Simulation summary

| compound | symmetry | system | method | remark | Hf-177 isotropic HFCC [MHz] | ¹⁷⁷Hf anisotropic hyperfine parameter b (A∥ = a + 2b) [MHz] |
|---|---|---|---|---|---|---|
| HfO2 | Pca21 | Sr on Hf's site, charge -1, spin 1/2, about C1 symmetry, nucleus: Hf with 7 O at 2.01 to 2.32 Å, 2.08 Å from the atom with the most spin | HSE06 hybrid DFT | this charge is never the stable one; the electron may be partly the host's own; the isotropic part lacks core polarization | -24.4 | -0.96 |